Crystal & Case & Method & Remark & Result \\
\hline
pristine wurtzite ZnO(10-10) & reaction GaMe3 → GaMe2* + Me* (dissociative adsorption), in-plane supercell area 1.34 nm² & RPBE//r2SCAN+rVV10 & not checked against measurements & adsorption energy before reaction (negative if bound) -0.48 eV; reaction energy (from the separated reactants to the product) -0.46 eV \\
α-cristobalite SiO2(101) at a single-silanol coverage of 4.9 groups/nm² & etch step (*O)3SiF + HF(g) → (*O)2SiF2 + *OH (HF breaking the Si-O back bond; biaxially strained by +2%), A_cell = 1.70 nm² & RPBE//r2SCAN+rVV10 & not checked against measurements & adsorption energy before reaction (negative if bound) -0.40 eV; reaction energy (from the separated reactants to the product) 0.43 eV; reaction energy (from the separated reactants to the product, at the best site found) -0.05 eV \\
otherwise H-saturated 4H-SiC(0001) & reaction H(g) + Cl* → HCl(g) (abstraction by a radical) at a surface Si atom, H on an adjacent Si, 0.98 nm² surface cell & rev-vdW-DF2//r2SCAN+rVV10 & not checked against measurements & adsorption energy before reaction (negative if bound) -0.03 eV; reaction energy (from the separated reactants to the separated products) 0.10 eV; reaction energy (from the separated reactants to the adsorbed products, before desorption) -0.04 eV; desorption energy of the gaseous product 0.14 eV \\
F/Si(100)-(2×1) with F-Si-Si-F dimers & etch step F2(g) → F (on a further Si) + F (on the site's neighbour Ge and the site's own Si), with the surface's Ge-Si (the named bond) parted (the first reaction of F2 near the Si-Ge back bond of (*Ge)(*Si)(*SiF)SiF; Ge in place of one of the site's Si neighbours), A_cell = 1.18 nm² & HSE06-D3(BJ)//r2SCAN+rVV10 & not checked against measurements & adsorption energy before reaction (negative if bound) 0.01 eV; reaction energy (from the separated reactants to the product) -5.53 eV \\
clean InAs(110) & reaction H2O(g) → OH* + H* (dissociative adsorption; OH goes to the In atom and H to the As atom) at two bonded surface atoms (bare In and bare As), 1.57 nm² cell & rev-vdW-DF2//r2SCAN+rVV10 & not checked against measurements & adsorption energy before reaction (negative if bound) -0.73 eV; reaction energy (from the separated reactants to the product) 0.30 eV \\
α-AlF3(01-12) (CN = 5 site) & ligand transfer F* + SiCl(CH3)3 → Cl* + SiF(CH3)3, which hands Cl to a top Al atom (originally bonded to 5 F), 1.92 nm² slab cell & HSE06-D3(BJ)//r2SCAN+rVV10 & not checked against measurements & adsorption energy before reaction (negative if bound) -1.09 eV; reaction energy (from the separated reactants to the adsorbed products, before desorption) -1.09 eV \\
Ge(100)-(2×1)-H with singly H-terminated dimer atoms & reaction Ge-H* + Ti(OiPr)4 → Ge-OiPr* + TiH(OiPr)3 (ligand's swap with surface hydrogen), in-plane supercell area 1.28 nm² & ωB97M-V//r2SCAN+rVV10 & not checked against measurements & adsorption energy before reaction (negative if bound) -0.93 eV; reaction energy (from the separated reactants to the separated products) 1.23 eV; reaction energy (from the separated reactants to the separated products, at the best site found) 1.09 eV; reaction energy (from the separated reactants to the adsorbed products, before desorption) 0.12 eV; desorption energy of the gaseous product 1.11 eV \\
OH-terminated anatase TiO2(001) with 4.7 terminal OH groups per nm² & reaction O-H* + Ti(C5Me5)(OMe)3 → O-Ti(OMe)3* + C5Me5H (first ligand exchange), in-plane supercell area 1.28 nm² & ωB97M-V//r2SCAN+rVV10 & not checked against measurements & adsorption energy before reaction (negative if bound) -1.35 eV; reaction energy (from the separated reactants to the separated products) -0.61 eV; reaction energy (from the separated reactants to the separated products, at the best site found) -1.35 eV; reaction energy (from the separated reactants to the adsorbed products, before desorption) -0.54 eV; desorption energy of the gaseous product -0.07 eV \\
fluorinated bixbyite In2O3(111), with 3.4 F per nm² & ligand transfer F* + HCOOH → HCOO* + HF, which hands HCOO to a top In atom (originally bonded to 3 O and 3 F), 1.78 nm² cell & RPBE//r2SCAN+rVV10 & not checked against measurements; the reagent may bind far more strongly at the surface's O & adsorption energy before reaction (negative if bound) -0.12 eV \\
OH-covered amorphous Al2O3 (7.2 nm⁻²) & etch step *Al + *OH + HI(g) → *Al-I + H2O(g) (HI turning OH into H2O), 1.11 nm² slab cell & HSE06-D3(BJ)//r2SCAN+rVV10 & not checked against measurements; one patch of a glass that a learned potential made; the surface is metastable, as it has a lower form & adsorption energy before reaction (negative if bound) -0.54 eV; reaction energy (from the separated reactants to the separated products, at the best site found) -0.64 eV \\
TiN(111), with a full layer of NH in the places of the next N & reaction N-H* + Zr(NMe2)4 → N-Zr(NMe2)3* + HNMe2 (first ligand exchange), in-plane supercell area 0.93 nm² & rev-vdW-DF2//r2SCAN+rVV10 & not checked against measurements & adsorption energy before reaction (negative if bound) -0.83 eV; reaction energy (from the separated reactants to the separated products) -0.89 eV; reaction energy (from the separated reactants to the separated products, at the best site found) -1.27 eV; reaction energy (from the separated reactants to the adsorbed products, before desorption) -0.88 eV; desorption energy of the gaseous product -0.01 eV \\
bare monoclinic HfO2(-111) & reaction Ta(NMe2)5 → Ta(NMe2)4* + NMe2* (dissociative adsorption), 1.31 nm² cell & rev-vdW-DF2//r2SCAN+rVV10 & not checked against measurements & adsorption energy before reaction (negative if bound) -1.66 eV; reaction energy (from the separated reactants to the product) -1.64 eV; reaction energy (from the separated reactants to the product, at the best site found) -2.79 eV \\
(10-10) face of beta-Si3N4 carrying 4.5 NH2 and 4.5 NH groups per square nanometer & etch step (*N)3Si(OH) + H2O(g) → (*N)2Si(OH)2 + *NH (H2O breaking the Si-N back bond, with a neighbouring group of the surface as the proton's relay), A_cell = 1.32 nm² & HSE06-D3(BJ)//r2SCAN+rVV10 with a ωB97M-V cluster correction & not checked against measurements & adsorption energy before reaction (negative if bound) -0.59 eV; reaction energy (from the separated reactants to the product) -0.17 eV \\
hydroxylated ZrO2(001) of the monoclinic phase, with 7.5 bridging OH groups per nm² & reaction O-Ta(NMe2)4* + H2O → O-Ta(NMe2)3(OH)* + HNMe2 (co-reactant's ligand exchange; following O-H* + Ta(NMe2)5 → O-Ta(NMe2)4* + HNMe2; the grafted Ta is bonded to two O of the surface), A_cell = 1.07 nm² & r2SCAN+rVV10 & not checked against measurements & adsorption energy before reaction (negative if bound) -0.76 eV; reaction energy (from the separated reactants to the separated products) -0.65 eV; reaction energy (from the separated reactants to the separated products, at the best site found) -1.41 eV \\